Computed values

## double perovskite PtZnLa2O6, (0 1 0) slab, 8.6 Å film
hybrid DFT (HSE06) results
remark: doubtful: it includes the strain energy of another functional's geometry
surface energy: 1.40 J/m2